Calculated properties

Task: estimate the HSE06 hybrid DFT result for a Si vacancy complexed with an interstitial H atom in 3C-silicon carbide (3C polytype, charge 0, spin 3/2, about C3v symmetry, nucleus: Si with 4 C at 1.88 to 1.89 Å, 4.61 Å from the atom with the most spin, mean of 3 alike) (remark: a state with opposed spins is lower; not HSE06's ground state; the isotropic part lacks core polarization).
Answer: isotropic HFCC of ²⁹Si -1.97 MHz and ²⁹Si dipolar hyperfine coupling T (A∥ = a_iso + 2T) -0.46 MHz